Task: estimate the DFT (r2SCAN) result for interstitial H in amorphous In2O3 (in cells of 150 atoms) (independent structural model 4 with 150 atoms) (remark: a learned potential made the glass; not checked against measurements; the RPA puts such levels lower in energy).
Answer: depth of the (+1/-1) level below the conduction band edge with each charge state at its most stable site and only the hydride counted at -1 -1.62 eV

Q: What does r2SCAN ΔSCF on r2SCAN+rVV10 geometries give for a Cl atom (in Cl3Ti; bonded to Ti) of the adsorbed product of the step TiCl3* → TiCl2* + Cl* (earlier: TiCl4 dissociates at its bond to Cl) on pristine (-111) facet of m-HfO$_2$ (at a coverage of 0.76/nm²) (remark: its lab check passed, but had no case like this; the product may have lower forms)?
A: The Cl 2p3/2 binding energy (referenced to the vacuum level of the adsorbate-free surface, calibrated to one measured line) is 203.99 eV.

Q: What does HSE06 ΔSCF give for an O atom (bonded to 3 Al at 1.77 to 2.00 Å; 2.2 Å from the defect's centre; 5.4 Å into the amorphous Al2O3 from the other interface) at an O vacancy (charge +2; 5.1 Å into the amorphous Al2O3 from the interface) in a stack of a-Al$_2$O$_3$-coated a-InGaZnO$_4$ (remark: atoms' shifts narrowly missed their lab check; one small model of the interface; includes a wider rearrangement of the stack)?
A: The O 1s binding energy shift with respect to the same atom without the defect is 1.07 eV.

Q: What does r2SCAN+rVV10 give for yttrium and tungsten co-doped Hf$_{0.5}$Zr$_{0.5}$O$_2$, monoclinic P21/c polymorph, 6.25% and 3.12% of cation sites respectively (cell and ions relaxed to zero stress, single Zr$_{15}$Hf$_{14}$Y$_2$WO$_{64}$ SQS cell) (remark: not checked against measurements)?
A: The smallest pseudocubic lattice constant is 5.122 Å, the intermediate axis length of the pseudocubic unit cell is 5.219 Å and the longest pseudocubic lattice parameter is 5.283 Å.

Q: What does LAK on r2SCAN geometries give for an O atom (neighbours Ga at 1.85 Å (which has 4 O), Ga at 1.92 Å (5 O), Ga at 1.95 Å (4 O); 3.72 Å from the defect) at interstitial H (charge -1; as H on metal; nearest metals In at 1.9 Å, Ga at 1.9 Å, Zn at 2.6 Å, Ga at 2.8 Å and Zn at 3.1 Å) in amorphous In-Ga-Zn-O (In:Ga:Zn = 1:4:1) (remark: such values missed their lab check; a learned potential made the glass; usually not the lowest form at this charge; includes a lasting rearrangement of the glass)?
A: The ¹⁷O NMR quadrupolar coupling parameter C_Q is 3.27 MHz and the quadrupole asymmetry parameter η is 0.07.

Q: What does ωB97M-V//ωB97X-D3(BJ) give for the gas-phase oxidative addition Rh(hfac)(CO)2 + CH4 → RhH(hfac)(CH3)(CO)2 (hfac: hexafluoroacetylacetonate) (remark: this method missed its lab check on transition metals' reaction enthalpies)?
A: The enthalpy change of the reaction at 298 K is 97.1 kJ mol⁻¹, the reaction Gibbs energy Δ$_r$G at 100 °C and 1 bar is 144.9 kJ mol⁻¹, the reaction Gibbs energy Δ$_r$G at 200 °C and 1 bar is 158.0 kJ mol⁻¹, the reaction Gibbs energy Δ$_r$G at 300 °C and 1 bar is 170.9 kJ mol⁻¹ and the reaction Gibbs energy Δ$_r$G at 400 °C and 1 bar is 183.6 kJ mol⁻¹.

Task: estimate the r2SCAN + one-dimensional multiphonon theory with HSE06 coupling result for Mg on Si's site next to interstitial C in 4H-SiC (P63mc) (on the quasi-cubic site of Si, net spin 0 μB at charge +2 and 1 μB at charge +1, in a metastable form at charge +2) (remark: it has rearranged away from the named sites; the same atoms are lower as another defect; such values missed their lab check badly, and real capture can be far faster).
Answer: direct nonradiative multiphonon hole capture cross section at T = 300 K, initial charge state +1 6.6e-19 cm²

Task: estimate the r2SCAN-D4//ωB97X-D3(BJ) result for the product complex of the gas-phase protolysis Sc(Me-amd)3 + H2O2 → Sc(Me-amd)2(OOH) + HMe-amd (singlet; HMe-amd: N,N'-dimethylacetamidine, Me-amd: N,N'-dimethylacetamidinate) (remark: not checked against measurements).
Answer: relative enthalpy ΔH at 298 K (isolated reactants taken as zero) -126.5 kJ mol⁻¹

Task: estimate the DFT (r2SCAN) result for an In atom (neighbours O at 2.17, 2.17, 2.20, 2.20 and 2.20 Å; H at 1.94 Å; nearest metal Zn at 2.99 Å; 1.94 Å from the defect) at an O vacancy holding one H (charge 0; as H on metal; the missing O was bonded to 2 In and 1 Ga; nearest metals Ga at 1.7 Å, In at 2.0 Å, In at 2.4 Å, Ga at 3.3 Å and Zn at 3.4 Å) in a-InGaZnO$_4$ model prepared by cooling at 3 K/ps (remark: not checked against measurements; a learned potential made the glass; it may ionize in a larger cell; this method's Ga and In couplings were 30 to 70% too small in two measured radicals; the isotropic part lacks core polarization; this form is never the stable one in HSE06).
Answer: isotropic part of the ¹¹⁵In hyperfine tensor 503 MHz, ¹¹⁵In HFCC (smallest-magnitude principal component) 484 MHz, ¹¹⁵In A-tensor principal value (middle by absolute value) 486 MHz and A$_{max}$(¹¹⁵In) (hyperfine principal value of largest magnitude) 541 MHz

Q: What does DFT (r2SCAN) give for an O atom (bonded to 3 In and 1 Zn; 3.31 Å from the defect) at an O vacancy with one H 2.5 Å away (charge -1; as H on metal; the missing O was bonded to 4 In; the metals nearest to the vacant site are In at 1.6 Å, In at 1.9 Å, In at 2.4 Å, In at 2.6 Å and Zn at 3.6 Å) in amorphous In-Zn oxide (In:Zn = 2:1) (remark: such values missed their lab check; a learned potential made the glass; it may ionize in a larger cell; metals trap two of the electrons, and in HSE06 such forms are almost never as stable as charge +1)?
A: The ¹⁷O NMR quadrupolar coupling parameter C_Q is 1.83 MHz and the quadrupole asymmetry parameter η is 0.75.

Q: What does DFT-LDA give for a bilayer of GaSe-type Ga2SSe (S-Ga-Ga-Se from the bottom) on SnS2 in AbC AccA stacking (stacking listed bottom to top, anions in uppercase, layers strained to a common in-plane lattice constant) (remark: not checked against measurements)?
A: The VB edge position relative to E$_{vac}$ on the upper side is -5.968 eV and the conduction band minimum relative to the top vacuum level is -5.111 eV.

Task: estimate the transition-state theory on PBEsol result for the Ir monomer at an A step (square microfacet) on Ti(0001) (remark: the same calculation in r2SCAN+rVV10 missed its lab check on barriers; the adatom is metastable, as it's lower once it enters or rearranges the surface; the program warned about an electronic state).
Answer: intralayer hop rate per path on the terrace, 25 °C 1.5e+06 s⁻¹, intralayer hop rate per path on the terrace, 100 °C 2.5e+07 s⁻¹, intralayer hop rate per path on the terrace, 250 °C 6.5e+08 s⁻¹ and intralayer hop rate per path on the terrace, 400 °C 4e+09 s⁻¹

Q: What does optB88-vdW on rev-vdW-DF2 geometries give for an ordered monolayer of the alcohol C4H10O (R-OH → RO* + H*, R = butyl, H* on a surface anion) on unpassivated (010) face of β-Ga$_2$O$_3$ (2.91 molecules per square nanometre, with 2 in the computational cell) (remark: not checked against measurements; the uncoated surface has a lower, rebuilt form)?
A: The reaction energy per molecule relative to the uncoated surface and gas-phase molecules (negative = favorable) is -2.42 eV.

Task: estimate the HSE06 ΔSCF on r2SCAN geometries result for a metal with a share of the trapped electrons at an O vacancy (charge 0) in amorphous In-Ga-Zn-O (In:Ga:Zn = 2:1:1) (remark: not checked against measurements; a learned potential made the glass; some sites may ionize in a larger cell).
Answer: Ga 2p binding energy minus its mean value in the defect-free film (averaged over 21 Ga sites) -0.30 eV, minimum Ga 2p core-level binding-energy shift over 21 Ga sites (relative to the Ga mean in the defect-free film) -0.81 eV, E$_b$(Ga 2p, highest of 21 Ga sites) − E$_b$(Ga 2p, defect-free film mean) 0.12 eV, Ga 2p ΔBE spread (1σ over the 21 selected sites that are Ga) 0.25 eV, Ga 2p ⟨ΔE$_b$⟩ over the 18 sites with bonds to 3 O (zero at the mean Ga binding energy of the film without defects) -0.33 eV and Ga 2p ⟨ΔE$_b$⟩ over the 3 sites with bonds to 4 O (zero at the mean Ga binding energy of the film without defects) -0.11 eV

Task: estimate the DFT (r2SCAN) result for H_i near the SiO$_2$/Si$_{0.75}$Ge$_{0.25}$(110) interface, Si$_{0.75}$Ge$_{0.25}$ coherently strained to Si (d = 0.4 Å from interface 1 into a-SiO$_2$, bonding: 1 Si (q = +1), 1 Si (q = -1)) (remark: one site in one model; its rebonding leaves an atom further out short of a bond; the same calculation in HSE06 missed its lab check).
Answer: defect effective U parameter centered on charge state 0 -0.94 eV

Q: What does HISS give for interstitial Zn near the interface of amorphous SiO2 on amorphous InGaZnO4 (model 2) (0.7 Å into the amorphous SiO2 from interface 1, bonded to 4 O at charge +2, bonded to 4 O at charge 0, Fermi level at the VBM of amorphous InGaZnO4, against hcp Zn) (remark: one site in one model; a hybrid's energy for a metal is a doubtful reference; not checked against measurements)?
A: The E^f (q = +1) is -2.60 eV.

Task: estimate the r2SCAN-D4//ωB97X-D3(BJ) result for gas-phase [Ni(tmeda)Cl$_2$] + O ⟶ [Ni(CH$_3$N(CH$_2$)CH$_2$CH$_2$N(CH$_3$)CH$_3$)Cl$_2$] + OH (tmeda: tetramethylethylenediamine) (remark: the same calculation in ωB97M-V missed its lab check on transition metals' reaction enthalpies; spin-contaminated).
Answer: enthalpy change of the reaction at 298 K -127.2 kJ mol⁻¹

Q: What does binary-encounter-Bethe (BEB) theory on Hartree-Fock orbitals with an ωB97M-V threshold give for gaseous SbH2(SiH3) (name: dihydrido(silyl)antimony) (remark: this method missed its lab check)?
A: The σ$_{max}$ (total electron-impact ionization) is 10.1 Å².

Q: What does r2SCAN+rVV10 with HSE06 band edges give for B incorporated on the As sublattice (B$_{\mathrm{As}}$) in cubic ordered AlSb$_{0.75}$As$_{0.25}$ (#215) (atomically ordered alloy, each species in equilibrium with its pure elemental phase) (remark: not checked against measurements)?
A: The defect formation energy at mid-gap is 3.08 eV and the preferred defect charge q with the electron chemical potential at mid-gap is -2 e.

Task: estimate the ωB97M-V//r2SCAN+rVV10 result for the reaction N (adatom) + As (top layer) → N (top layer) + As (adatom) (incorporation of an adatom) on clean (110) face of GaAs (in-plane supercell area 1.35 nm²) (remark: not checked against measurements; includes a rearrangement of the surface).
Answer: incorporation energy (negative if favorable) -0.95 eV

Q: What does DFT (r2SCAN) give for a Zn atom (neighbours O at 1.95, 1.96, 1.97 and 2.00 Å; nearest metal In at 3.02 Å; 2.5 Å from the defect) at interstitial H (charge +1; as a hydroxyl; nearest metals Zn at 2.5 Å, In at 2.6 Å, In at 2.6 Å, In at 3.3 Å and Zn at 3.4 Å) in amorphous In-Ga-Zn oxide (In:Ga:Zn = 4:1:1) (remark: not checked against measurements; a learned potential made the glass; without the cell's charged background, about 0.2 eV higher per unit of positive charge; with the core hole its sign may differ)?
A: The initial-state contribution to the Zn 1s binding energy shift from the average over Zn atoms in the defect-free film is -0.18 eV and the initial-state Zn 1s core-level shift (CLS) from the same atom's binding energy in the pristine structure is 0.12 eV.

Task: estimate the rev-vdW-DF2 result for adsorbed Cl atom on δ-phase Ni$_2$Si(100) (setting b < a < c) with Ni termination and a precoverage of 7.6 O per nm² (slab cell with a surface area of 1.05 nm²) (remark: the surface itself rearranges; the layer has a lower arrangement that the search missed; may include a further rebuilding of the surface).
Answer: minimum bond length from adsorbed-species chlorine to surface silicon 2.16 Å and minimum bond length from adsorbed-species chlorine to surface nickel 2.29 Å

Task: estimate the ωB97X-D3(BJ) result for the transition state of the gas-phase abstraction Cu(P(CH3)3)Cp + OH → Cu(P(CH2)(CH3)2)Cp + H2O (doublet path).
Answer: absolute value of the imaginary frequency 252 cm^-1, r(Cu–O) for the extra bond linking the two reactants 2.20 Å, Mayer bond index of the additional Cu–O bond joining the two reactants 0.31, Hirshfeld fragment charge (first reactant) 0.11 e and N$_α$ − N$_β$ on the first reactant fragment 0.96

Task: estimate the DFT (r2SCAN) result for the antipolar Pbca polymorph of ZrO$_2$ containing 6.25% aluminum in its cation sublattice and 3.12% chlorine in its anion sublattice (cell and ions relaxed to zero stress, single Zr$_{30}$Al$_2$O$_{62}$Cl$_2$ SQS cell) (remark: not checked against measurements).
Answer: energy relative to the polar orthorhombic Pca2_1 phase 14.8 meV per formula unit

Q: What does optB88-vdW//rev-vdW-DF2 give for CH$_3$/RhSi(011) (MnP-type, b < a < c setting, Si-terminated) with 12.6 Si/nm² preadsorbed (slab cell with a surface area of 1.58 nm²) (remark: the same calculation in rev-vdW-DF2 missed its lab check on clean surfaces; the search may have missed a lower arrangement of the layer)?
A: The adsorption energy, with more negative values meaning stronger binding is -2.66 eV and the adsorption energy relative to that on the clean surface (positive = destabilized) is -0.04 eV.

Task: estimate the r2SCAN+rVV10 result for a single In adatom at a B step (with a triangular microfacet) of Ag(111).
Answer: energy change on moving from the terrace to the foot of the step -0.582 eV

Q: What does PBEsol ΔSCF on r2SCAN+rVV10 geometries give for an N atom (in C10H26MoN3O; bonded to 2 C and Mo) of the adsorbed product of the step O-Mo(NtBu)2(NMe2)* + H2O → O-Mo(NtBu)(NHtBu)(NMe2)(OH)* (earlier: Mo(NtBu)2(NMe2)2 binds at O-H and loses NMe2 as HNMe2) on α-cristobalite SiO$_2$ (101) with silanol number α$_{OH}$ = 4.9 nm⁻² (single silanols) (at a coverage of 0.61/nm²) (remark: not checked against measurements; the product may have lower forms)?
A: The N 1s CLS relative to N bonded to 2 C and one Mo in free bis(tert-butylimido)bis(dimethylamido)molybdenum is 1.11 eV.

Task: estimate the r2SCAN with semicore states result for an O atom (bonded to 1 In, 1 Ga and 2 Zn at 1.88 to 2.17 Å) in amorphous In-Ga-Zn oxide (In:Ga:Zn = 5:1:6) (defect-free, quenched sample 5) (remark: such values missed their lab check; a learned potential made the glass).
Answer: ¹⁷O NMR quadrupolar coupling parameter C_Q -1.74 MHz

Q: What does DFT (r2SCAN) give for a Ga atom (bonded to 4 O; 3.30 Å from the defect) at interstitial H (charge -1; as H on metal; nearest metals Ga at 1.7 Å, In at 2.1 Å, In at 2.1 Å, In at 2.9 Å and Ga at 3.2 Å) in amorphous In-Ga-Zn oxide (In:Ga:Zn = 3:2:1) (remark: not checked against measurements; a learned potential made the glass; usually not the lowest form at this charge; without the cell's charged background, about 0.2 eV higher per unit of positive charge; with the core hole its sign may differ)?
A: The initial-state contribution to the Ga 1s binding energy shift from the average over Ga atoms in the defect-free film is 0.14 eV and the initial-state Ga 1s core-level shift (CLS) from the same atom's binding energy in the pristine structure is -0.07 eV.

Task: estimate the RPBE//rev-vdW-DF2 result for the reaction Al(CH3CH(CH2)CH3)2(CH3O)* → Al(CH3CH(CH2)CH3)2* + CH3O* on Al-terminated D023-ZrAl3(110).
Answer: energy barrier for the surface reaction from the adsorbed initial state 0.62 eV and energy of the activated complex relative to the reactant in the gas phase -0.02 eV

Q: What does DFT (r2SCAN) give for C incorporated on the Al sublattice (C$_{\mathrm{Al}}$) in cubic ordered Ga$_{0.875}$Al$_{0.125}$As (#216) (alloy with an ordered atomic arrangement)?
A: The number of unpaired spins in charge state +1 is 0.0, the number of unpaired spins in charge state 0 is 1, the number of unpaired spins in charge state -1 is 0.0 and the local magnetic moment on the C atom in charge state 0, within its PAW sphere is 0.13 μ_B.

Q: What does harmonic transition-state theory on r2SCAN+rVV10//rev-vdW-DF2 give for the reaction HCHO* → CH2* + O* on Mo(110) precovered with 8.9 Cl per nm² (1.12 nm² cell) (remark: the same calculation in rev-vdW-DF2 missed its lab check on clean surfaces' barriers; the layer rearranges into a higher form than its reference, and a lower one may exist; any barrier to entering the layer is left out)?
A: The log10 γ (reaction probability per gas-phase collision with the surface, no blocking by the layer, 300 °C) is -1.6.